Computed values

- Zn4Bi2O (I4/mmm, No. 139): MACE-MPA-0 (machine-learned potential) formation energy per atom -0.2 eV atom⁻¹
- uzonite (tetraarsenic pentasulfide): PET-OMat-S+D3(BJ) (machine-learned potential) formation energy per atom -0.2 eV atom⁻¹
- In2Mg2O5 (P-3m1): RPA@r²SCAN formation energy per atom -2.2 eV atom⁻¹
- Hf5VC6 (C2/m, No. 12): OFR2 (remark: doubtful: it includes the strain energy of another functional's geometry) formation energy per atom -1.0 eV atom⁻¹
- Cu3Tl2SeS (R3m, No. 160): HSE06 (remark: doubtful: it includes the strain energy of another functional's geometry) formation energy per atom -0.2 eV atom⁻¹
- Cd3Lu4Ga (P4/mmm): PET-OMAD-S (machine-learned potential) formation energy per atom -0.4 eV atom⁻¹
- Sc3HfAg4 (I4/mmm, No. 139), ordered, space group I4/mmm, 42% unlike pairs: HSE06 (remark: doubtful: it includes the strain energy of another functional's geometry) formation energy per atom -0.2 eV atom⁻¹
- Ga3Al2P4Sb (Cm, No. 8): PBEsol+D3 (remark: doubtful: it includes the strain energy of another functional's geometry) formation energy per atom -0.4 eV atom⁻¹
- BeHg3S4 (I-42m, No. 121): PBEsol formation energy per atom -0.4 eV atom⁻¹
- cesium manganese iodide (Pm-3m, No. 221): PET-OMat-S (machine-learned potential) formation energy per atom -1.0 eV atom⁻¹
- TiCrB4 (P6/mmm, No. 191): r2SCAN formation energy per atom -0.7 eV atom⁻¹
- Fe3Co4Ni5 (Pmm2, No. 25): TPSS (remark: doubtful: it includes the strain energy of another functional's geometry) formation energy per atom -0.1 eV atom⁻¹